First-principles data

r2SCAN run on Sc3PS2 (space group Immm) finished: shear modulus = 67 GPa, Young's modulus (Y) = 164 GPa
r2SCAN run on monoclinic MnPtSb6 (space group C2/m) finished: shear modulus = 38 GPa, Young's modulus (Y) = 91 GPa